Calculated properties

PBE gives substitutional Pt on the Co site (PtCo) in ε-CoSi (1 in every 16 substituted) (remark: doubtful) a substitution energy of 0.61 eV.

r2SCAN predicts that the (100) surface of Ag2AlGaAs2I2 [C2] (12.3 Å film) (remark: doubtful: it includes the strain energy of another functional's geometry) has a surface energy of 0.51 J/m².

LDA predicts that monoclinic ScAlB₂N₄ [Pm] has a formation energy of -1.37 eV per atom.

PET-OMat-S+D3(BJ) (machine-learned potential) predicts that Ga2AlNAs2 [I-4m2] has a volume of 18.5 Å³ per atom.

PBE predicts that Li4Ag8Zn3Ga [Pm-3m] (remark: doubtful: it includes the strain energy of another functional's geometry) has a formation energy of -0.19 eV per atom.

PBE gives tetragonal Ba₄F₄I₃Cl [I4mm] a calculated band gap of 4.15 eV.

PBE predicts that a 2D form of orthorhombic CuAlSe₂ [Amm2] (1L) (remark: doubtful) has a work function of 4.25 eV.

r2SCAN+D3(BJ) gives Cs2LiSbI4Br2 [Pm] (remark: doubtful: it includes the strain energy of another functional's geometry) an energy of mixing from Cs2LiSbBr6 and Cs2LiSbI6 in the Amm2 structure of 1.039 meV/atom.

r2SCAN+SOC predicts that substitutional Ta on the Mo site (TaMo) in tetragonal ordered W₀.₅Mo₀.₅O₃ [P4cc] (1 in every 4 substituted) has a calculated widest gap near the Fermi level of 0.540 eV and a calculated gap between filled and empty levels of 0.000 eV.

PBEsol gives neutral interstitial B (Bᵢ) in simple cubic Ge [Pm3̄m] (vs. pure elements, 32 atoms/cell) a formation energy of 1.83 eV.

LDA predicts that the (010) surface plane of orthorhombic TaWMo [Fmm2] (11.5 Å thin film) has a density of states within about 0.2 eV of the Fermi level of 0.719 states/eV per atom.

PBE gives tetragonal Ba₂SnTiO₆ [P4/mmm] a lattice constant a of 4.119 Å, a lattice constant c of 8.197 Å, a density of 6.413 g/cm³, a mean distance to the nearest neighbour of 2.193 Å and a mean distance from Ti to its 6 nearest neighbours of 2.029 Å.